Computed values

We ran GLLB-SC on wurtzite GaP (P6₃mc, no. 186) and found that its harmonic average of the effective mass of holes over crystal directions is 0.301 m₀. In experiments on GaP (F-43m), the hole mass is 0.67 m_e (300 K).

We ran rev-vdW-DF2 on rhombohedral LaSI (R3̄m, no. 166) (on the lattice of SmSI) and found that its average nearest-neighbour interatomic distance is 2.955 angstrom and its mean La-site bond distance (CN = 4) is 2.802 angstrom.

When monoclinic Sc₂GeO₅ (C2/c, no. 15) is calculated with SG4, the electron band mass is 0.87 m₀.

We ran r2SCAN+D3(BJ)-ATM on Ta3W3Ti2 (Immm) (at 4 GPa) and found that its near-Fermi-level density of states (DOS, window half-width ≈ 0.2 eV) is 0.986 states/eV per atom.

When cubic KLaTa₂O₆ (Fm3̄m, no. 225) is calculated with optB88-vdW, the near-Fermi-level density of states (DOS, window half-width ≈ 0.2 eV) is 0.300 states/eV per atom.

When monoclinic Ca₂Nb₂O₇ (C2/m, no. 12) is calculated with DFT-HSE06, the computed energy band gap is 5.8 eV. In experiments on Ca2Nb2O7 (phase not stated), the band gap is 4.3 eV (powder).

We ran PET-OMat-S (machine-learned potential) on trigonal Li₂CdSTe (P3m1, no. 156) and found that its incompressibility is 30 GPa.

When cubic PtCu (Pm3̄m, no. 221) is calculated with vdW-DF3-opt1 (remark: doubtful: it includes the strain energy of another functional's geometry), the relative energy E_rel (reference: Pmmn structure) is -10.57 meV/atom.

When monoclinic InGa₃AlSb₅ (Cm, no. 8) (-1.5% uniaxial strain along [1-100]) is calculated with DFT-r2SCAN, the lattice parameter a is 7.512 angstrom, the unit cell dimension b is 4.425 angstrom, the cell length c is 18.20 angstrom, the crystallographic density Dx is 5.315 g/cc, the average nearest-neighbour interatomic distance is 2.670 angstrom and the shortest center-to-vertex distance in the In coordination polyhedron is 2.756 angstrom.

We ran DFT-r2SCAN on tetragonal IrGa₄Al (I4/mcm, no. 140) (-1.2% biaxial strain in the (001) plane) (remark: doubtful: the average over energy may be far from the value at the Fermi level itself, and can even change the other way) and found that its near-Fermi-level density of states (DOS, window half-width ≈ 0.4 eV) is 0.355 states/eV per atom.

When Tl2InBr4Cl (I4mm) is calculated with DFT-HSE06 (remark: doubtful: it relaxed to a cell whose proportions differ from the given one's by over 8%), the mean atomic volume is 41 Å³/atom.

We ran DFT-r2SCAN on InGa3AsSb3 (Amm2) and found that its incompressibility is 54 GPa.